Simulation summary

HSE gives the (1 1 0) Ba2Se3 surface in I4_1md (12.8 Å thin film) a conduction band minimum below the vacuum level of 3.14 eV. GGA-PBEsol gives Cu on the Ga site (Cu_Ga) in Ba5Ga2Al3Sn in P-6m2 (sublattice concentration 1/6) an energy of substitution of 1.08 eV. r²SCAN gives Ba on the Sr site (Ba_Sr) in Na2SrO2 in P-3m1 (sublattice concentration 1/6) an energy of substitution of 0.50 eV. r2SCAN+rVV10 gives CuCdAlTe3 in Cm a calculated largest eigenvalue gap in the neighborhood of the Fermi level of 0.925 eV and a calculated E_gap (HOMO-LUMO) of 0.925 eV. sX-LDA gives AuAgSn2 in P2_1/m a near-Fermi-level density of states (DOS, window half-width ≈ 0.2 eV) of 0.365 states/eV per atom. r²SCAN predicts that the (1 1 0) SnGe2 surface in Imma (film thickness: 8.0 Å, termination: H) has a nucleus-to-nucleus film thickness excluding hydrogen atoms of 7.283 Å and a shortest distance between non-H atoms of 2.437 Å. DD-r2SCANH predicts that Sb on the Bi site (Sb_Bi) in orthorhombic BiCrO3 (sublattice concentration 1/8) (remark: not the ground state; doubtful: the cells may differ in a second way, such as a distortion that only some of them made, so their differences needn't come from the stated change) has a calculated largest eigenvalue gap in the neighborhood of the Fermi level of 2.726 eV and a calculated E_gap (HOMO-LUMO) of 2.726 eV. When undoped BiCrO3 (C2/c) is measured, the band gap is 2.7 eV (approximate value). HSE gives Al substituting for Ni in Na2NiO2 in Immm (under -0.5% of biaxial strain in the (100) plane (on the ordered crystal's own axes), 25% Al) a calculated E_gap (HOMO-LUMO) of 0.882 eV, a total magnetic moment per cell of 1 μB and a highest spin magnetic moment among all atomic sites of 1.167 μB. DD-r2SCANH predicts that a neutral Cd vacancy (V_Cd) (site 2 of 2) in YCd2BiO6 in R3 (30-atom supercell) has a calculated E_gap (HOMO-LUMO) of 2.029 eV, a total magnetic moment per cell of 2 μB and a highest spin magnetic moment among all atomic sites of 0.631 μB. PET-MAD-S 1.6 (machine-learned potential) gives the (100) surface of RaCd2P2 in I4/mmm (8.5 Å film) a surface formation energy of 0.74 J m-2. r²SCAN gives the (1 0 0) YAsO surface in Imm2 (5.9 Å thin film) an average nearest-neighbor distance ⟨dNN⟩ of 2.298 Å, a height difference between the highest and lowest nuclei in the film of 4.346 Å and a minimum distance between any two atoms of 2.176 Å. GGA-PBEsol predicts that a neutral Ge vacancy (V_Ge) (site 1 of 2) in Sn5C3Ge2 in P3m1 (30-atom supercell) has a near-Fermi-level density of states (DOS, window half-width ≈ 0.4 eV) of 0.170 states/eV per atom. GGA-PBEsol gives La5Ga2 in C2/c an E_f of -0.32 eV atom⁻¹. r²SCAN predicts that K substituting for Bi in rhombohedral Bi in R-3m (1 in 32) has a cell parameter a of 4.499 Å, a c-axis length of 12.68 Å, an average distance from the dopant site to its 6 nearest neighbors of 3.494 Å and a relative variation of the volume per atom of 0.711 %. rVV10 gives a two-dimensional crystal of MnS2O6F2 in P-3 (number of layers: 1) a net magnetic moment μ of 0.45 μ_B/atom. PBEsol+SOC gives Zn on the Tl site (Zn_Tl) (site 1 of 2) in RbScTl2Cl6 in R3 (dopant: Zn, 25%) a total magnetic moment per cell of 1 μB, a highest spin magnetic moment among all atomic sites of 0.304 μB and a largest orbital moment magnitude on any atom of 0.000 μB.